DFT results

r2SCAN gives Ni on the Y site in beta-YF$_{3}$ (remark: this charge state isn't settled) a shortest Ni–F separation, defect charge 0 of 1.83 Å, a displacement of Ni from the lattice site in charge state 0 of 0.58 Å, a shortest Ni–F separation, defect charge -1 of 1.95 Å, a displacement of Ni from the lattice site in charge state -1 of 0.51 Å, a shortest Ni–F separation, defect charge -2 of 2.01 Å and a displacement of Ni from the lattice site in charge state -2 of 0.91 Å.